At the transition-state theory on r2SCAN+rVV10 level, the reaction [C6H6N]* + Mo(PhEt)2 → [C6H6N]Mo(PhEt)* + PhEt (Mo(PhEt)2 = bis(ethylbenzene)molybdenum) at a full inhibitor layer of aniline (bound by aniline → C6H6N* + ½ H2; 4.5 per nm²), less one molecule per cell, on clean TiN (100) facet (at a gas pressure of 10 Pa, in a 1.78 nm² simulation cell) (remark: not checked against measurements; a structure isn't fully relaxed; no saddle was found; the products lie above the transition state; with estimated vibrations) shows a log10 of the reaction probability at 250 °C of -14.2.

At the transition-state theory with Eckart tunneling on ωB97M-V//ωB97X-D3(BJ) level, the gas-phase reaction Mo(CO)5 + B(OH)(OSiH3)2 → MoH(OB(OSiH3)2)(CO)5 (second reactant: a molecular model of boron's hydroxyl; surface modeled: silica) (remark: not checked against measurements) shows a log10 of the per-collision reaction probability at 100 °C in the high-pressure limit of -16.1, a log10 of the per-collision reaction probability at 200 °C in the high-pressure limit of -14.0, a log10 of the per-collision reaction probability at 300 °C in the high-pressure limit of -12.6 and a log10 of the per-collision reaction probability at 400 °C in the high-pressure limit of -11.6.

According to transition-state theory on rev-vdW-DF2//r2SCAN+rVV10, the reaction [C2H5S]* + MoCl5 → Cl* + [C2H5S]MoCl4 at a full inhibitor layer of ethanethiol (bound by EtSH → C2H5S* + ½ H2; 5.9 per nm²) on bare Mo(110) (1.54 nm² cell, gas at 10 Pa) (remark: not checked against measurements; each molecule is taken to wait as the bound ion; from a constrained structure, not a true saddle; the products lie above the transition state; the top may be a constrained point on the way into the layer; with estimated vibrations) has a log10 of the reaction probability at 400 °C of -2.1.

According to transition-state theory with Eckart tunneling on ωB97M-V//ωB97X-D3(BJ), the gas-phase reaction HCl + cyclo[OSiH2OSiH2OSiH2OSiH2] → HOSiH2OSiH2OSiH2OSiH2Cl (second reactant: a molecular model of a siloxane ring of four Si; surface modeled: silica) (remark: not checked against measurements; part of the path wasn't followed, so the barrier may be higher) has a log10 of the per-collision reaction probability at 100 °C in the high-pressure limit of -15.6, a log10 of the per-collision reaction probability at 200 °C in the high-pressure limit of -13.1, a log10 of the per-collision reaction probability at 300 °C in the high-pressure limit of -11.5 and a log10 of the per-collision reaction probability at 400 °C in the high-pressure limit of -10.3.

According to transition-state theory on optB88-vdW//r2SCAN+rVV10, the reaction OH* + Hthd → thd* + H2O (Hthd = 2,2,6,6-tetramethyl-3,5-heptanedione (enol)) on amorphous HfO2 with 6.7 OH/nm² (at a gas pressure of 10 Pa, in a 2.39 nm² simulation cell) (remark: r2SCAN+rVV10 missed its lab check on sticking probabilities; no saddle was found; one patch of a glass that a learned potential made; with estimated vibrations) has a log10 of the reaction probability at 250 °C of 0.0.

At the transition-state theory on r2SCAN+rVV10 level, the reaction [C4H9S]* + Ru(EtCp)2 → EtCp* + [C4H9S]Ru(EtCp) (Ru(EtCp)2 = bis(ethylcyclopentadienyl)ruthenium) at a full inhibitor layer of butanethiol (bound by BuSH + OH* → C4H9S* + H2O; 3.0 per nm²) on hydroxylated m-ZrO2(-111) with 4.5 × 10¹⁴ bridging OH/cm² (at a gas pressure of 10 Pa, in a 1.33 nm² simulation cell) (remark: not checked against measurements; no saddle was found; the products lie above the transition state; with estimated vibrations) shows a log10 of the reaction probability at 250 °C of -29.4.

At the transition-state theory with Eckart tunneling on ωB97M-V//ωB97X-D3(BJ) level, the silylation channel of the gas-phase B(CH3)3 + SiH4 reaction leading to CH3B(CH3)SiH3 + CH4 (remark: not checked against measurements) shows a log10 of the per-collision reaction probability at 100 °C in the high-pressure limit of -22.9, a log10 of the per-collision reaction probability at 200 °C in the high-pressure limit of -18.9, a log10 of the per-collision reaction probability at 300 °C in the high-pressure limit of -16.3 and a log10 of the per-collision reaction probability at 400 °C in the high-pressure limit of -14.4.

According to transition-state theory with Eckart tunneling on ωB97M-V//ωB97X-D3(BJ), oxygen atom transfer between MoO2Br2 and CO to give MoOBr2 and CO2 in the gas phase (remark: this method missed its lab check on rates; needs a change of spin, so may be far slower) has a decadic logarithm of the fraction of reactive collisions for the singlet pathway in the infinite-pressure limit at 100 °C of -22.9, a decadic logarithm of the fraction of reactive collisions for the singlet pathway in the infinite-pressure limit at 200 °C of -19.1, a decadic logarithm of the fraction of reactive collisions for the singlet pathway in the infinite-pressure limit at 300 °C of -16.5 and a decadic logarithm of the fraction of reactive collisions for the singlet pathway in the infinite-pressure limit at 400 °C of -14.7.

According to transition-state theory on optB88-vdW//r2SCAN+rVV10, the reaction SiH3(NiPr2) → SiH2(NiPr2)* + H* (SiH3(NiPr2) = (diisopropylamino)silane) on bare Ru(0001) (1.01 nm² cell, gas at 10 Pa) (remark: r2SCAN+rVV10 missed its lab check on sticking probabilities; a lower, reacted state exists; an upper limit; no saddle was found) has a log10 of the reaction probability at 250 °C of 0.0.

At the transition-state theory on rev-vdW-DF2//r2SCAN+rVV10 level, the reaction O-H* + Hf(NMe2)4 → O-Hf(NMe2)3* + HNMe2 (Hf(NMe2)4 = tetrakis(dimethylamido)hafnium) at a full inhibitor layer of trimethoxy(propyl)silane (bound by Si(nPr)(OMe)3 + H* → SiC5H13O2* + CH4O; 2.0 per nm²) on amorphous WO3 with 4.1 × 10¹⁴ OH/cm² (model of W native oxide) (at a gas pressure of 10 Pa, in a 1.46 nm² simulation cell) (remark: not checked against measurements; from a constrained structure, not a true saddle; one patch of a glass that a learned potential made; with estimated vibrations) shows a log10 of the reaction probability at 250 °C of -18.2.

At the transition-state theory with Eckart tunneling on ωB97M-V//ωB97X-D3(BJ) level, the gas-phase reaction Si(CH3)3(N(CH3)2) + Si(OH)3(Si(OH)3) → Si(CH3)3(Si(OH)3) + Si(OH)3(N(CH3)2) (second reactant: a molecular model of an oxygen vacancy, which is an Si-Si bond; surface modeled: silica) (remark: not checked against measurements; part of the path wasn't followed, so the barrier may be higher) shows a log10 of the per-collision reaction probability at 100 °C in the high-pressure limit of -22.9, a log10 of the per-collision reaction probability at 200 °C in the high-pressure limit of -20.0, a log10 of the per-collision reaction probability at 300 °C in the high-pressure limit of -18.1 and a log10 of the per-collision reaction probability at 400 °C in the high-pressure limit of -16.7.

According to transition-state theory on rev-vdW-DF2//r2SCAN+rVV10, the reaction MoOCl4 → MoOCl3* + Cl* at a full inhibitor layer of bis(dimethylamino)dimethylsilane (bound by SiMe2(NMe2)2 → SiC4H12N* + C2H6N*; 1.3 per nm²), less one molecule per cell, on bare W(110) surface (at a gas pressure of 10 Pa, in a 1.48 nm² simulation cell) (remark: not checked against measurements; an upper limit; with estimated vibrations) has a log10 of the reaction probability at 400 °C of 0.0.